{"compound": "a-SiO2 surface, OH coverage 4.1 nm⁻²", "system": "etch step (*O)2SiF2 + HF(g) → (*O)SiF3 + *OH (HF breaking the Si-O back bond, with a neighbouring group of the surface as the proton's relay; once the site has reacted with 1 HF), 1.45 nm² cell, Si site starting with 1.57 and 1.58 Å bonds to F and 1.59 and 1.61 Å bonds to O", "method": "HSE06-D3(BJ)//r2SCAN+rVV10", "remark": "not checked against measurements; one patch of a glass that a learned potential made; one site of one small amorphous model; the surface is metastable, as it has a lower form", "adsorption energy E_ads prior to reaction, with negative values for exothermic adsorption [eV]": -0.61, "reaction energy from the separated reactants to the product [eV]": -0.34, "ΔE_rxn (separated reactants → product, most favourable site found) [eV]": -0.58}
{"compound": "Si(100)-(2×1), with one H on each dimer atom", "system": "reaction Si-H* + HfI4 → Si-HfI3* + HI (ligand exchange on a hydrogen-ended surface), 1.18 nm² cell", "method": "rev-vdW-DF2//r2SCAN+rVV10", "remark": "not checked against measurements", "E_ads of the unreacted molecule (negative = bound) [eV]": -0.47, "reaction energy with both reactants and products at infinite separation [eV]": 1.17, "reaction energy ΔE, separated reactants → adsorbed products (before desorption) [eV]": 0.88, "desorption energy of the gaseous product [eV]": 0.30}
{"compound": "(100) surface of Si0.5Ge0.5 in the 2×1 reconstruction with one F at each end of every dimer", "system": "etch step (*Ge)(*GeF)(*Si)SiF + HF(g) → (*Ge)(*GeF)SiF2 + *SiH (HF breaking the Si-Si back bond), initial d(Si–F) = 1.59 Å, d(Si–Si) = 2.35 Å, d(Si–Ge) = 2.39 and 2.47 Å at the reacting Si, 2.35 Å bond cleaved, 1.22 nm² supercell", "method": "RPBE//r2SCAN+rVV10", "remark": "not checked against measurements; one random arrangement of the alloy", "adsorption energy ΔE_ads of the unreacted species (more negative = more strongly bound) [eV]": -0.12, "reaction energy from separated reactants to product [eV]": -0.41}
{"compound": "pseudomorphic Ge0.875Sn0.125(001)-2×1 on the Ge lattice (−1.9% strain), with co-adsorbed H on sites surrounding the reaction site", "system": "reaction Ge2H6(g) → GeH3* + GeH3* (dissociative adsorption) at the two atoms of one dimer (bare Ge and bare Ge), surface cell area 2.56 nm²", "method": "HSE06-D3(BJ)//r2SCAN+rVV10", "remark": "not checked against measurements; one random arrangement of the alloy", "E_ads of the unreacted molecule (negative = bound) [eV]": -0.74, "reaction energy relative to the separated reactants [eV]": -2.23}
{"compound": "defective α-AlF3(01-12) surface with one AlF3 added as an ad-unit", "system": "ligand transfer F* + GaCl3 → Cl* + GaFCl2, which hands Cl to the added Al atom (originally bonded to 5 F), surface unit cell of 1.92 nm²", "method": "HSE06-D3(BJ)//r2SCAN+rVV10", "remark": "not checked against measurements", "adsorption energy E_ads prior to reaction, with negative values for exothermic adsorption [eV]": -1.88, "energy of the separated products relative to the separated reactants [eV]": 0.65, "reaction energy before product desorption, relative to the separated reactants [eV]": -0.88, "product desorption energy [eV]": 1.53}
{"compound": "H-covered AlN(0001) surface", "system": "reaction GaCl3(g) + H* → GaCl2* + HCl(g) (exchange with a surface group; the molecule's Cl atom bonds to the surface group's H atom, and the rest of the molecule stays on the surface) at a surface Al atom, H adatoms at 0.75 per surface atom, 1.00 nm² cell", "method": "ωB97M-V//r2SCAN+rVV10", "remark": "not checked against measurements", "E_ads of the unreacted molecule (negative = bound) [eV]": -2.16}
{"compound": "H/Ge(100)-(2×1) with H-Ge-Ge-H dimers", "system": "etch step (*Ge)GeF3 + H2O(g) → *GeH + GeF3(OH)(g) (H2O breaking the last Ge-Ge back bond; once the site has reacted with 2 HF), 1.28 nm² supercell", "method": "rev-vdW-DF2//r2SCAN+rVV10", "remark": "not checked against measurements", "adsorption energy ΔE_ads of the unreacted species (more negative = more strongly bound) [eV]": -0.32}
{"compound": "GaN(10-10) surface with every top-layer Ga capped by one NH2 and every top-layer N capped by one H", "system": "reaction N-H* + HfCl4 → N-HfCl3* + HCl (first ligand exchange), surface cell area 0.99 nm²", "method": "RPBE//r2SCAN+rVV10", "remark": "not checked against measurements", "E_ads of the unreacted molecule (negative = bound) [eV]": -0.67, "reaction energy with both reactants and products at infinite separation [eV]": 0.88, "E(separated products, best site found) − E(separated reactants) [eV]": 0.50, "reaction energy ΔE, separated reactants → adsorbed products (before desorption) [eV]": -0.04, "desorption energy of the gaseous product [eV]": 0.91}